| Crystal | System | Theory | Remark | Initial-state contribution to the In 1s binding energy shift from the average over In atoms in the defect-free film [eV] | Change in the atom's initial-state In 1s binding energy on introducing the defect [eV] |
|---|---|---|---|---|---|
| amorphous InGaZnO4 cooled from the melt at 270 K/ps | In atom (bonded to 5 O; to 6 O without the defect; 3.68 Å from the defect) at an O vacancy holding two H (charge +2; as one H on metal and a hydroxyl; the missing O was bonded to 1 In, 1 Ga and 2 Zn; nearest metals Ga at 1.8 Å, In at 2.1 Å, Zn at 2.4 Å, Zn at 2.5 Å and In at 3.5 Å) | DFT (r2SCAN) | not checked against measurements; a learned potential made the glass; without the cell's charged background, about 0.2 eV higher per unit of positive charge; with the core hole its sign may differ | 0.79 | 0.29 |